Simulation summary

With PET-MAD-S 1.6 (machine-learned potential), we obtain for ordered Ge0.5Si0.5C in #122 a shear modulus (Hill average) of 165.0 GPa, a Young's modulus (Hill average) of 385.2 GPa, an elastic constant C11 of 341.3 GPa, an elastic constant C12 of 119.7 GPa, an elastic constant C13 of 117.7 GPa and an elastic constant C33 of 343.5 GPa.
Calculations on Ca2TiSnO6 in #123 with rigid-ion Morse (force field) yield a shear modulus (Hill average) of 99.32 GPa, a Young's modulus (Hill average) of 248.6 GPa, an elastic constant C11 of 301.7 GPa, an elastic constant C12 of 96.33 GPa, an elastic constant C13 of 98.90 GPa and an elastic constant C33 of 308.7 GPa.
With PET-OMat-S+D3(BJ) (machine-learned potential), we obtain for CdMnTe2 in #8 a shear modulus (Hill average) of 9.90 GPa, a Young's modulus (Hill average) of 27.53 GPa, a Poisson's ratio (Hill average) of 0.391, a longitudinal speed of sound in a polycrystal of 3.197 km/s, a transverse speed of sound in a polycrystal of 1.354 km/s and an elastic Debye temperature of 142.8 K.
Calculations on ScIn2YN4 in #12 with MACE-MPA-0 (machine-learned potential) yield a shear modulus (Hill average) of 76.88 GPa, a Young's modulus (Hill average) of 194.9 GPa, a Poisson's ratio (Hill average) of 0.268, a longitudinal speed of sound in a polycrystal of 6.034 km/s, a transverse speed of sound in a polycrystal of 3.399 km/s and an elastic Debye temperature of 477.7 K.
Calculations on RuCoSi2 in #123 with PET-OMat-S (machine-learned potential) yield a shear modulus (Hill average) of 91.94 GPa, a Young's modulus (Hill average) of 242.5 GPa, an elastic constant C11 of 349.6 GPa, an elastic constant C12 of 171.3 GPa, an elastic constant C13 of 147.4 GPa and an elastic constant C33 of 374.2 GPa.
With GFN1-xTB (tight binding), we obtain for paraguanajuatite (bismuth(III) selenide) a shear modulus (Hill average) of 17.03 GPa, a Young's modulus (Hill average) of 45.33 GPa, an elastic constant C11 of 83.21 GPa, an elastic constant C12 of 33.78 GPa, an elastic constant C13 of 32.73 GPa and an elastic constant C33 of 50.20 GPa. In experiments on Bi2Se3 (R-3m), the Young's modulus is 70 GPa (film, on c-plane sapphire, approximate, Berkovich nanoindentation).
Calculations on lanthanum tantalate in #65 with SevenNet-l3i5 (machine-learned potential) yield a shear modulus (Hill average) of 53.34 GPa and a Young's modulus (Hill average) of 143.2 GPa.
Calculations on ordered Sr0.5Ca0.5HfO3 in #123 with MACE-MPA-0 (machine-learned potential) yield a shear modulus (Hill average) of 89.06 GPa, a Young's modulus (Hill average) of 226.9 GPa, an elastic constant C11 of 339.9 GPa, an elastic constant C12 of 81.91 GPa, an elastic constant C13 of 80.10 GPa and an elastic constant C33 of 341.8 GPa.